Computed values

| crystal | space group | case | functional | remark | result |
|---|---|---|---|---|---|
| layer of surface-bound SiCl on a (110) slab of tetragonal MoSi₂ terminated by both Mo and Si atoms | - | lateral cell area: 1.25 nm² | rev-vdW-DF2 | - | work function at an adsorbate density of 7.2 nm⁻² 5.45 eV; q_Bader per adsorbate (average, 7.2 nm⁻²) -0.09 e; work function at an adsorbate density of 8.0 nm⁻² 5.38 eV; q_Bader per adsorbate (average, 8.0 nm⁻²) -0.03 e |
| the reaction TiCl4(g) + 7/2 [AlH(CH3)2]2(g) → TiAl2(s) + 4 Al(CH3)2Cl(g) + AlH2(CH3)(g) + 5 CH4(g) | - | - | RPBE//rev-vdW-DF2 | this method missed its lab check, putting depositions too far uphill | reaction energy (electronic) -2.01 eV; Δ_rG at 200 °C, p_i = 1 bar for every gas -5.34 eV; Δ_rG at 300 °C, p_i = 1 bar for every gas -6.06 eV; Δ_rG at 400 °C, p_i = 1 bar for every gas -6.76 eV |
| Si2Cl6 adsorbed on bare β-Ga2O3(010) | - | coverage 0.73 per nm², reacted: split into Si2Cl4 (on O) and 2 × Cl (on Ga), 2 Si-Cl bonds opened | rev-vdW-DF2//r2SCAN+rVV10 | not checked against measurements; the surface is metastable, as it has a lower form; other products may be lower | energy change on reactive adsorption of the gas-phase molecule (negative if exothermic) -4.75 eV |
| Gd-doped tetragonal (P42/nmc) HfO₂ with Gd on 6.25% of cation sites and compensating vacancies on 1.56% of O sites | - | -2% biaxial strain relative to the polar phase's (111) plane, lowest-energy orientation for this phase, one Hf₃₀Gd₂O₆₃ SQS cell | r2SCAN+rVV10 | this method missed its lab check; the tetragonal cell is distorted, and is tetragonal only on average; linear only in small fields | ⟨ε^S⟩, static relative permittivity 28.1; static permittivity normal to the film at fixed strain, with its fourfold axis at about 55° to the film's normal 26.6; lowest principal static dielectric constant at constant strain 18.3; intermediate principal static dielectric constant (strain-clamped) 27.9; largest principal static dielectric constant at fixed strain 38.1 |
| ZrO₂ | Pca2₁ | Li atom occupying a Zr lattice site (Li_Zr) | r2SCAN with HSE06 band edges | a charge may not be stable; the host's gap may be too narrow; the carriers probably lie mostly on the host's atoms | (+1/0) charge transition level above the VBM 0.95 eV; (+1/0) charge transition level below the CBM 4.54 eV; (0/−1) charge transition level above the VBM 1.12 eV; (0/−1) charge transition level below the CBM 4.38 eV |
| gaseous TeH(SMe)⁻ | - | doublet, anion of: hydrido(methanethiolato)tellurium | ωB97X-D3(BJ) | - | Hirshfeld atomic charge of Te -0.43 e; net Hirshfeld charge on the single-atom hydrogen ligand of the central tellurium -0.04 e; Hirshfeld charge on the methanethiolato ligand -0.53 e; Hirshfeld spin on Te 0.54; integrated spin density on the monoatomic H ligand of the central Te (Hirshfeld partitioning) 0.01; Hirshfeld spin population on the methanethiolato ligand 0.45 |
| LiNbO3-type LiTaO₃ | - | Hf atom occupying a Li lattice site (Hf_Li) | r2SCAN with HSE06 band edges | a further charge may be stable | highest stable defect charge state 3 e; lowest stable defect charge state 2 e |
| Al/o-Hf₀.₅Zr₀.₅O₂/Al stack in short circuit ((001)-oriented Pca2_1 film, (110)-oriented metal) | - | 8-cation-layer film, cation-ordered, fcc Al electrodes strained to the film's lattice, monodomain, sharp interfaces, polarization referenced to the cubic fluorite phase | PBEsol with a finer k-mesh on r2SCAN+rVV10 geometries | the same calculation in HSE06 missed its lab check; the electrode is strained by up to 6.9%; an electrode reconstructed | E_C − E_F at the interface that the polarisation points away from 0.84 eV; n-type SBH (polarization into the interface) 1.15 eV; depth of the valence-band maximum below the electrode Fermi level (P away from the interface) 3.21 eV; p-type Schottky barrier with polarisation pointing towards the interface 2.90 eV |
| clean Ru(0001) surface | - | NH3 adsorbed, 1.01 nm² supercell, gas pressure 10 Pa | transition-state theory on r2SCAN+rVV10 | - | log10(θ) at adsorption-desorption equilibrium for the intact molecule, 250 °C, reactions ignored -0.1 |
| gas-phase reaction SiH(OMe)3 → SiH(OMe)2 + OMe | - | - | CCSD(T)//PBE0-D3(BJ) | not checked against measurements | bond dissociation enthalpy (BDE) at 298 K 514.8 kJ mol⁻¹ |
| bare (0001) surface of α-Al₂O₃ | - | surface O atom (bonded to Al, and to Mo of the adsorbate; 0.7 Å above the adsorbate-free surface's top heavy atom) beside intact adsorbed MoF6, coverage 0.73 × 10¹⁴ cm⁻² | r2SCAN+rVV10 | partly dissociated, with a bond stretched by over 18%; at best metastable, as a reacted form is lower; a bond of the surface opens | O-Al bond distance 1.92 Å; surface–adsorbate O–Mo bond length 1.84 Å |
| the Al adatom on Al/Zr-terminated L12 Al3Zr(100) | - | ideal cut, lowest-energy termination | r²SCAN | not checked against measurements | Vineyard effective frequency 8.2 THz; abs(ν_imag) at the saddle point 2.1 THz |
| a free-standing (112) film of 8 cation layers cut from tetragonal (P42/nmc) Hf0.5Zr0.5O2 | - | indexed on a 3.6 × 3.6 × 5.2 Å cell, Hf and Zr in alternate planes, bare | HSE06 on r2SCAN+rVV10 geometries | not checked against measurements; the film left that phase as it relaxed, and what it became depends on the search | surface excess energy per unit area relative to the parent crystal, averaged over both sides 1.393 J/m2; energy measured from that of the bulk P21/c monoclinic structure 523.4 meV per cation; magnitude of the vacuum-level offset between the two faces 0.01 eV |
| 2H-WSe₂ | - | Zr atom occupying a W lattice site (Zr_W) | G0W0 from r2SCAN + r2SCAN+rVV10 relaxation energies | less sure for a partly filled d or f shell; not converged with the cell's size; not checked against measurements | (−1/−2) charge transition level above the VBM 0.77 eV |
| clean (001) face of TiSi₂ in the C54 structure | - | O atom (bonded to H and O, and to Ti of the surface) of intact adsorbed H2O2, coverage 0.64 × 10¹⁴ cm⁻² | r2SCAN ΔSCF on r2SCAN+rVV10 geometries | not checked against measurements; the thin slab distorts; the surface is metastable, as it has a lower form; at best metastable, as a reacted form is lower | ΔBE(O 1s) vs. O bonded to H and O in H₂O₂(g), adsorbate-free work function added -3.94 eV; initial-state part of the O 1s shift (relative to O bonded to H and O in gaseous H2O2, after adding the adsorbate-free surface's work function) 1.24 eV; final-state (screening) part of the O 1s shift (relative to O bonded to H and O in gaseous H2O2, after adding the adsorbate-free surface's work function) -5.18 eV |
| InMe3 adsorbed on bare rutile TiO2(110) | - | coverage 0.87 per nm², reacted: split into InC2H6 (on O) and CH3 (on O), 1 In-C bond opened | HSE06-D3//r2SCAN+rVV10 | not checked against measurements; electrons probably enter the slab's conduction band, so it's sensitive to the cell and method; depends on the slab's thickness; other products may be lower | energy change on reactive adsorption of the gas-phase molecule (negative if exothermic) -1.08 eV |
| CH3CH adsorbed on Ir(211) | - | - | RPBE//rev-vdW-DF2 | the same calculation in rev-vdW-DF2 missed its lab check | ΔE_f [CH₄(g)/H₂(g) reference] 1.16 eV |
| Ni₃Si | Pm3̄m | Si_Ni antisite paired with an Ni interstitial, minimum-energy arrangement from the configurations searched | r2SCAN + dilute-defect thermodynamics with r2SCAN vibrations | not checked against measurements; uses lower magnetic states in which it wasn't relaxed | log10 of the equilibrium defect concentration per lattice site at 400 °C in the stoichiometric crystal -26.8; log10 of the equilibrium defect concentration per lattice site at 400 °C with 0.2 at.% excess Ni -30.0; log10 of the equilibrium defect concentration per lattice site at 400 °C with 0.2 at.% excess Si -23.6 |
| zinc-blende GaP | - | W atom occupying a Ga lattice site (W_Ga), defect charge -1, carrier-phonon scattering not included | PBEsol (partly with r2SCAN force constants) + T-matrix and Boltzmann transport | the same calculation in r2SCAN missed its lab check on dopants that give free carriers; the defect's scattering is probably a little low; from a small supercell, whose images affect the defect strongly | κ_lat(300 K) at a defect concentration of 1×10¹⁷ cm⁻³ 96.4 W m⁻¹ K⁻¹; phonon thermal conductivity at 300 K and a defect density of 1 × 10¹⁸ cm⁻³ 92.1 W m⁻¹ K⁻¹; phononic thermal conductivity at 300 K with 1 × 10¹⁹ defects per cubic centimetre 70.9 W m⁻¹ K⁻¹; phononic thermal conductivity at 300 K with 1 × 10²⁰ defects per cubic centimeter 36.7 W m⁻¹ K⁻¹; phonon thermal conductivity at 300 K and a defect density of 1 × 10²¹ cm⁻³ 14.2 W m⁻¹ K⁻¹ |
| a-Al₂O₃/a-SiO₂ interface with a nearby oxygen vacancy | - | 6.1 Å into the amorphous SiO2 from interface 1, total charge 0, reaction: among the atoms of Si-Si + H2, a step that breaks H-H and forms Si-H and Si-H | RPBE | one path at one site in one model; a more direct path may be much lower; may include a change elsewhere in the stack; not checked against measurements | TS energy referenced to the separated reactants, neutral site and gas-phase H₂ 1.36 eV |
| the reaction Al(acac)(CH3)* → Al(CH3)* + acac* on Al/Co-terminated CoAl(110) | - | acac: acetylacetonate | RPBE//rev-vdW-DF2 | this method puts whole depositions too far uphill; the program warned about an electronic state | ΔE_rxn (species adsorbed separately) 0.36 eV |
| Si(110) with adsorbed H covering the rest of the surface | - | band of the rock of GeH3 bonded to Ge (2 modes per cell) at the reacting site before the step GeH3* → GeH* + H2(g) (at two bonded surface atoms (Ge-GeH3 and Ge-H)), A_cell = 1.3 nm² | PBEsol | not checked against measurements; rough, from few k-points | IR band intensity per simulation cell (sum over both field directions parallel to the surface) 0.5 km/mol |
| CuAu-ordered Ga₀.₅Al₀.₅As | P4̄m2 | H atom occupying an As lattice site (H_As), ordered alloy | DD-RSH-CAM | - | (+2/0) charge transition level above the VBM 0.70 eV; (+2/0) charge transition level below the CBM 1.33 eV; (0/−2) charge transition level above the VBM 1.44 eV; (0/−2) charge transition level below the CBM 0.59 eV |
| an isolated pair of neutral Mo and Ba atoms | - | lowest electronic state found | scalar-relativistic r2SCAN | - | ΔE from the lowest to the next-lowest electronic configuration found at R = 2.4 Å 0.03 eV; ΔE from the lowest to the next-lowest electronic configuration found at R = 2.6 Å 0.30 eV |
| the reaction Al(CH3)3* → Al(CH3)2* + CH3* on Al-terminated θ-CuAl2(001) precovered with 15.7 Al per nm² | - | 1.46 nm² cell | r2SCAN+rVV10//rev-vdW-DF2 | this method puts whole depositions too far uphill; the surface itself rearranges; an adsorbed state may be short-lived | ΔE_rxn (species adsorbed separately) -0.26 eV |
| YAG (Y₃Al₅O₁₂) | Ia3̄d | W atom occupying an Al lattice site (W_Al), substitutional site 16a, coordination number 6 with O ligands, mean bond length at the site 1.92 Å | HSE06 | spin-orbit coupling matters here, and is left out; less sure for a partly filled d or f shell; the carriers may be the host's own; a charge may not be stable; the host's gap may be too narrow | (0/−1) charge transition level above the VBM 6.10 eV; (0/−1) charge transition level below the CBM 0.19 eV |
| gas-phase ion-pair formation e⁻ + IrCp(CO)(CNMe) → Ir(CO)(CNMe)⁺ + Cp⁻ + e⁻ | - | CNMe: methyl isocyanide | B2GP-PLYP-D3(BJ)//ωB97X-D3(BJ) | not checked against measurements; a ground state's spin is unsure | thermodynamic energy threshold E_thr at 0 K 9.80 eV |
| monoclinic HfO₂ | P2₁/c | Sn–C complex (Sn_Hf–C_O), charge state +2, 3-fold coordinated O site, C1 symmetry | RPBE at r2SCAN's lattice | - | mean C–O distance (defect C to 2 O neighbours) 1.420 Å |
| dried amorphous SiO2, with strained, exposed Si and 1.4 free OH per nm² | - | C atom (in C7H5CoO2; bonded to H, 2 C and Co; one of 5 alike) of reacted CoCp(CO)2 (inserted into a surface Si-O bond), coverage 0.69 per nm² | r2SCAN on r2SCAN+rVV10 geometries | one small patch, and a learned potential made the glass; the surface is metastable, as it has a lower form; other products may be lower | ground-state Bader charge of C -0.13 e; Bader charge of C with the core hole (hole charge included) -1.20 e; Bader electron gain ΔN of the adsorbate in response to core ionization (overestimates the transferred charge) 0.28; range (max − min) of C 1s shifts over like atoms in the initial-state approximation 0.28 eV |
| C | Fd-3m | in shear on (111) along [1-10], other stresses relaxed | PBEsol | the same calculation in r2SCAN missed its lab check | theoretical shear strength at the first true-stress peak 102.1 GPa |
| reactant complex (RC) for the ligand-exchange reaction WBr₅ + BH₃ → WHBr₄ + BH₂Br in the gas phase | - | spin doublet | ωB97X-D3(BJ) | - | distance between the B and Br atoms that become bonded in the reaction 2.32 Å; B-Br MBO (bond formed on reaction) 0.47 |
| elementary step Al(CH₃)₂Br* + * → Al(CH₃)Br* + CH₃* on Mo(321) | - | - | rev-vdW-DF2 | the saddle is mainly another motion than the bond's breaking; further bonds break past the saddle | length of the breaking Al-C bond in the transition state 2.00 Å; magnitude of the TS imaginary frequency with the slab atoms held fixed 49 1/cm; Bader charge on the adsorbate in the transition state (net) -0.32 e; E_ZPE(TS) − E_ZPE(IS) 0.00 eV |